Calculated properties

Q: What does DFT (LDA) give for CaLi5 (P6/mmm)?
A: The bulk modulus K is 18 GPa.

Q: What does DFT-PBEsol give for Ru3Pd (Pm-3m)?
A: The bulk modulus K is 310 GPa.

Q: What does GFN1-xTB (tight binding) give for SnSi2Ge3 (P3m1)?
A: The bulk modulus K is 69 GPa.

Q: What does DFT (r2SCAN) give for rock-salt CdTe (in the HgTe lattice)?
A: The bulk modulus K is 53 GPa.
Experimentally, CdTe (6-coordinate, Fm-3m) has a bulk modulus of 68.7 GPa (high-pressure phase).

Q: What does DFT (r2SCAN) give for wurtzite SiGe?
A: The bulk modulus K is 85 GPa.

Task: estimate the PET-OMat-S (machine-learned potential) result for AlW4S8 (F-43m).
Answer: bulk modulus K 92 GPa

Q: What does PET-OMAD-S+D3(BJ) (machine-learned potential) give for ZnHgCd2S4 (P3m1) (P3m1 ordering, 30% unlike pairs)?
A: The bulk modulus K is 67 GPa.

Q: What does optB88-vdW give for alpha-BiLi?
A: The bulk modulus K is 34 GPa.